Computed values

Task: estimate the r²SCAN result for RbLuBeF₆ (P2₁/m).
Answer: mean on-site force constant Φii of Rb 45 N/m, mean on-site force constant Φii of Lu 281 N/m, mean on-site force constant Φii of Be 298 N/m and mean on-site force constant Φii of F 131 N/m

Task: estimate the r2SCAN + spin-orbit coupling result for electrons in the conduction band of β-La₂WO₆ (remark: The electrons are so heavy that they may hop rather than move in bands, which the calculation assumes).
Answer: highest power factor normalised by the relaxation time at 300 K 2.4 ×10¹⁰ W/(m K² s), highest power factor normalised by the relaxation time at 600 K 2.0 ×10¹⁰ W/(m K² s) and highest power factor normalised by the relaxation time at 900 K 1.8 ×10¹⁰ W/(m K² s)

Task: estimate the r²SCAN result for Y2RhSbO7 (Imma).
Answer: rms vibrational amplitude of Y in the a direction at 298 K 0.066 Å, rms vibrational amplitude of Y in the b direction at 298 K 0.073 Å, rms vibrational amplitude of yttrium in the c direction at 298 K 0.069 Å, rms vibrational amplitude of Rh in the a direction at 298 K 0.049 Å, rms vibrational amplitude of Rh in the b direction at 298 K 0.050 Å and rms vibrational amplitude of rhodium in the c direction at 298 K 0.049 Å

Task: estimate the HSE06 + spin-orbit coupling result for free holes in Se₂S (P1).
Answer: S at carrier concentration 1e+18 cm⁻³ and T = 600 K 720 μV K⁻¹, S at carrier concentration 1e+19 cm⁻³ and T = 600 K 522 μV K⁻¹, S at carrier concentration 1e+20 cm⁻³ and T = 600 K 326 μV K⁻¹ and S at carrier concentration 1e+21 cm⁻³ and T = 600 K 147 μV K⁻¹

Q: What does r²SCAN give for SrCuCr₂O₈ (P1̄)?
A: The average Sr vibrational frequency ωav is 84 cm-1, the average Cu vibrational frequency ωav is 192 cm-1, the average Cr vibrational frequency ωav is 446 cm-1 and the average O vibrational frequency ωav is 441 cm-1.

Task: estimate the r2SCAN and HSE06 result for ZrCuSiAs-type LaMnAsO.
Answer: vibrational frequency with the highest IR intensity 298 cm-1, IR intensity of the most intense mode 1423 km/mol, sum of IR intensities 2821 km/mol and highest polar longitudinal optical phonon frequency 531 cm-1

Q: What does r²SCAN give for double perovskite calcium orthotellurate?
A: The maximum phonon frequency is 746 cm-1, the frequency of the highest longitudinal optical (LO) mode at the Γ point is 746 cm-1, the ⟨ωph⟩ is 349 cm-1, the Debye temperature from the first moment of the phonon density of states is 670 K, the largest phonon DOS gap is 67 cm-1 and the zero-point energy (ZPE) is 64.9 meV per atom.

Q: What does r²SCAN give for Y9In3N2 (P-3m1) (remark: without LO-TO splitting)?
A: The highest phonon wavenumber at q = 0 (without LO–TO splitting) is 384 cm-1.

Q: What does HSE give for Sr3SiO5 (P4/ncc)?
A: The electronic dielectric constant is 3.10, the refr. index is 1.76, the refractive index anisotropy (Δn) is 0.007, the below-bandgap Fresnel reflectance is 0.076 and the electronic polarizability volume is 12.8 Å³ per formula unit.
Experiment gives it a refractive index of 1.795 (at 589 nm, greatest principal value).

Q: What does r²SCAN give for RbMg(CO₃)F (P6̄2m) (remark: without LO-TO splitting)?
A: The highest phonon wavenumber at q = 0 (without LO–TO splitting) is 1550 cm-1.

Task: estimate the r2SCAN + spin-orbit coupling result for free holes in TlTmSe₂ (R3̄m).
Answer: S at carrier concentration 1e+18 cm⁻³ and T = 600 K 432 μV K⁻¹, S at carrier concentration 1e+19 cm⁻³ and T = 600 K 241 μV K⁻¹ and S at carrier concentration 1e+20 cm⁻³ and T = 600 K 90 μV K⁻¹

Task: estimate the r²SCAN result for Mg4CdS5 (P3m1) (at 300 K).
Answer: Λ_median of heat-carrying phonons 40 nm, median group velocity of heat-carrying phonons 2.5 km/s and median lifetime of heat-carrying phonons 15 ps